acetylacetone (enol) adsorbed on bare hexagonal La2O3(0001), coverage 0.83 per nm², intact
functional: r2SCAN+rVV10
remark: at best metastable, as a reacted form is lower in r2SCAN+rVV10
d_min(C_ads-La_surf): 2.87 Å
d_min(O_ads-La_surf): 2.48 Å
d_min(C_ads-O_surf): 1.43 Å
largest Δd(C-C) on adsorption: 0.138 Å
largest change in C–O bond distance upon adsorption: 0.123 Å
largest change in O–H bond distance upon adsorption: -0.033 Å